The band of the bend of OH bonded to Si (mixed with the Si-O stretch of OH bonded to Si; motion of the slab's own bonds; the 3rd highest in wavenumber of 3 such; one mode per cell) at the reacting site after the step O-H* + Mo(NtBu)2(NMe2)2 → O-Mo(NtBu)2(NMe2)* + HNMe2 on alpha-cristobalite SiO2 (101) surface carrying 4.9 × 10¹⁴ single silanols/cm² (slab model with a cell area of 1.6 nm²) was studied in PBEsol (remark: not checked against measurements; the product may have lower forms), where its per-cell infrared absorption intensity for light polarized normal to the surface equals 51 km/mol.